{"compound": "Ni_2 on hydroxylated monoclinic HfO2(-111), terminal OH density 2.3 nm⁻², bridging OH density 2.3 nm⁻²", "system": "no chemical reaction with the support", "method": "r²SCAN+rVV10", "remark": "this method missed its lab check; the heaped form may be barely stable, or a saddle", "energy difference between heaped or upright and flat-lying structures (former minus latter) [eV]": 1.53}
{"compound": "3-atom Sn cluster on TiN(111) terminated by a complete O layer at the positions of the next N layer", "system": "no chemical reaction with the support", "method": "RPBE", "remark": "the same calculation in r2SCAN+rVV10 missed its lab check; an idealized termination", "energy difference between heaped or upright and flat-lying structures (former minus latter) [eV]": 0.64}
{"compound": "a 5-atom Sb cluster on 4H-SiC(0001), with one H on each top Si atom", "system": "unreacted with the surface", "method": "PBEsol", "remark": "the same calculation in r2SCAN+rVV10 missed its lab check", "energy difference between heaped or upright and flat-lying structures (former minus latter) [eV]": -1.08}
{"compound": "gold cluster (n = 4) on a monolayer MoSe2 support", "system": "no chemical reaction with the support", "method": "HSE06+D3(BJ)//r²SCAN+rVV10", "remark": "the same calculation in r2SCAN+rVV10 missed its lab check; the flat form isn't level", "energy difference between heaped or upright and flat-lying structures (former minus latter) [eV]": -0.77}
{"compound": "a 4-atom Fe cluster on bare RuAl(110)", "system": "unreacted with the surface", "method": "r²SCAN+rVV10", "remark": "this method missed its lab check; the program warned about an electronic state; the slab's magnetism may be an artefact", "energy difference between heaped or upright and flat-lying structures (former minus latter) [eV]": 1.46}
{"compound": "Bi_2 cluster supported on bare rutile TiO2(110)", "system": "no chemical reaction with the support", "method": "PBEsol", "remark": "the same calculation in r2SCAN+rVV10 missed its lab check; depends on the slab's thickness", "energy difference between heaped or upright and flat-lying structures (former minus latter) [eV]": 0.49}
{"compound": "manganese cluster (n = 5) on a bare theta-phase TaN(0001) substrate with an tantalum-terminated surface", "system": "no chemical reaction with the support", "method": "r²SCAN+rVV10", "remark": "this method missed its lab check; a larger cell may hold a lower, longer shape; the program warned about an electronic state; the slab's magnetism may be an artefact; the heaped form may be barely stable, or a saddle", "energy difference between heaped or upright and flat-lying structures (former minus latter) [eV]": 1.14}
{"compound": "Al_6 on clean C54 TiSi2(001)", "system": "no chemical reaction with the support", "method": "RPBE", "remark": "the same calculation in r2SCAN+rVV10 missed its lab check; a larger cell may hold a lower, longer shape; the thin slab distorts; the surface is metastable, as it has a lower form", "energy difference between heaped or upright and flat-lying structures (former minus latter) [eV]": 0.16}
{"compound": "a 4-atom Nb cluster on bare TiC(100)", "system": "unreacted with the surface", "method": "PBEsol", "remark": "the same calculation in r2SCAN+rVV10 missed its lab check; the heaped form may be barely stable, or a saddle", "energy difference between heaped or upright and flat-lying structures (former minus latter) [eV]": 2.87}
{"compound": "a 2-atom Au cluster on bare NiAl(110)", "system": "unreacted with the surface", "method": "RPBE", "remark": "the same calculation in r2SCAN+rVV10 missed its lab check", "energy difference between heaped or upright and flat-lying structures (former minus latter) [eV]": 1.03}
{"compound": "magnesium cluster containing 6 atoms, supported on platinum(111)", "system": "no chemical reaction with the support", "method": "r²SCAN+rVV10", "remark": "this method missed its lab check; a larger cell may hold a lower, longer shape; the program warned about an electronic state", "energy difference between heaped or upright and flat-lying structures (former minus latter) [eV]": 1.69}
{"compound": "a 4-atom Ir cluster on bare monoclinic WO3(001)", "system": "unreacted with the surface", "method": "r²SCAN+rVV10", "remark": "this method missed its lab check", "energy difference between heaped or upright and flat-lying structures (former minus latter) [eV]": 1.05}
{"compound": "Ag_3 supported on the 0.5 ML (2×1) phase of O chemisorbed in the threefold hollows of W(110)", "system": "no chemical reaction with the support", "method": "PBEsol", "remark": "the same calculation in r2SCAN+rVV10 missed its lab check", "energy difference between heaped or upright and flat-lying structures (former minus latter) [eV]": 0.67}
{"compound": "1T-HfS2-monolayer-supported Pd6 cluster", "system": "no chemical reaction with the support", "method": "rev-vdW-DF2", "remark": "the same calculation in r2SCAN+rVV10 missed its lab check; a larger cell may hold a lower, longer shape", "energy difference between heaped or upright and flat-lying structures (former minus latter) [eV]": 0.17}
{"compound": "GaAs(110)-supported Mg_5 cluster (bare support)", "system": "no chemical reaction with the support", "method": "r²SCAN+rVV10", "remark": "this method missed its lab check; the flat form isn't level", "energy difference between heaped or upright and flat-lying structures (former minus latter) [eV]": 1.47}
{"compound": "1T-PtSe2-monolayer-supported Fe3 cluster", "system": "no chemical reaction with the support", "method": "rev-vdW-DF2", "remark": "the same calculation in r2SCAN+rVV10 missed its lab check; rests on an intact structure that is metastable against reacting with the surface", "energy difference between heaped or upright and flat-lying structures (former minus latter) [eV]": 0.36}